Simulation summary

Sb2O3 in No. 227 (+1% biaxial strain in the (001) plane) was studied in r²SCAN+D3(BJ), where its average electron effective mass equals 0.58 m_0.
Within rev-vdW-DF2, ordered Sn0.75Ge0.25O in No. 8 (at 4 GPa) is found to have an average electron effective mass of 0.28 m_0.
Within rSCAN, ReLi2Cl6 in No. 148 (remark: not the ground state; doubtful) is found to have an average electron effective mass of 2.34 m_0.
Within PBEsol, ordered Sc0.8In0.2N in No. 12 (-0.5% uniaxial strain along [010]) is found to have an average electron effective mass of 0.40 m_0.
LuAl3O6 in No. 146 (-0.8% uniaxial strain along [1-100]) was studied in PBE, where its average electron effective mass equals 0.38 m_0.
h-BN in No. 194 was studied in rVV10, where its average electron effective mass equals 0.55 m_0.
perovskite RbMnF3 in No. 221 (+2% biaxial strain in the (001) plane) was studied in PBEsol, where its average electron effective mass equals 0.47 m_0.
Y3InS3Se3 in No. 160 was studied in PBE+D3(BJ), where its average electron effective mass equals 0.61 m_0.
Sc2O3 in No. 167 (at 2 GPa) was studied in PBE, where its average electron effective mass equals 1.65 m_0.
ordered Mg0.25Zn0.75O in No. 25 was studied in PBEsol, where its average electron effective mass equals 0.21 m_0.
Within GFN1-xTB (tight binding), ZrTi3O8 in Cm (-1% biaxial strain in the (100) plane) (remark: doubtful) is found to have an average electron effective mass of 2.91 m_0.
Rb2BaZnF6 in P4/mmm was studied in rSCAN, where its average electron effective mass equals 0.56 m_0.